amorphous In-Zn oxide (In:Zn = 5:1), O atom (bonded to 3 In and 1 Zn at 2.03 to 2.39 Å), defect-free, quenched sample 4 / HSE06 on r²SCAN geometries (remark: such values missed their lab check; a learned potential made the glass) / oxygen-17 quadrupolar coupling C_Q: 4.71 MHz
3C-SiC (F-43m), Ga substituting for Si, total magnetic moment 1 μB for q = 0 and 0 μB for q = -1 / HSE06 hybrid DFT / (0/-1) acceptor level above the valence band: 0.29 eV / (0/-1) acceptor level below the conduction band: 1.94 eV; vs experimental value: SiC (3C, F-43m): defect level above the valence band 343 meV (for Ga, 4 K, acceptor, photoluminescence), defect level above the valence band 0.344 eV (for Ga, 300 K, acceptor)